Simulation summary

Q: What does r2SCAN+rVV10 give for a single Au adatom at an A step (with a square microfacet) of Zn(0001)?
A: The distance to the nearest Zn atom (at the step's foot) is 2.53 Å, the Bader charge (at the step's foot) is -0.61 e and the magnitude of its Hirshfeld spin moment (at the step's foot) is 0.00 μB.